Calculated properties

MACE-MPA-0 (machine-learned potential) predicts that TaVNb2W2C6 [Amm2] (remark: doubtful: the cell and its end members may not have kept one structure) has an excess enthalpy over a mechanical mixture of I4mm TaNbWC₃ and I4mm VNbWC₃ of -3.833 meV atom⁻¹.